Computed values

r²SCAN predicts that YbPdF₄ (#140) has an average volume of ytterbium atoms by Bader partitioning of 12.0 Å^3, an average volume of palladium atoms by Bader partitioning of 19.9 Å^3 and an average volume of fluorine atoms by Bader partitioning of 12.5 Å^3.
r²SCAN gives Fe4Ni15Cu (P4/mmm) a volume per atom of 10.8 Å3/atom.
r²SCAN predicts that K₂TeOF₄ (#63) has a formation enthalpy of -2.44 eV atom⁻¹.
r2SCAN shifted to the HSE06 gap gives Li₄NH (lithium nitride hydride) (#88) a refractive index perpendicular to the c axis at 589 nm of 2.26 and an index of refraction for c-polarized light (589 nm) of 2.11.
r²SCAN predicts that Er5Au2Sb (I4/mcm) has a volume per atom of 25.4 Å3/atom.
HSE gives Ru₃Rh₂Pt (#12) a calculated electronic band gap of 0.00 eV.
HSE predicts that Ca2SnGeN4 (Pmn21) has a calculated minimum direct band gap of 2.15 eV, a bandgap calculated with spin–orbit coupling (SOC) of 2.10 eV and a calculated direct band gap with SOC of 2.15 eV.
r²SCAN predicts that Pt₆AgSn (#123) has a L* of 84, a CIELAB a* (+ red, − green) of 0.00, a CIE b* of 5 and a CIELAB chroma C* of 5.